r²SCAN+rVV10 gives V2C (Pbcn) an energy of formation of -0.58 eV/atom. When V2C (phase not stated) is measured, the formation enthalpy is -147.5 kJ/mol, or -0.5096 eV/atom (298 K).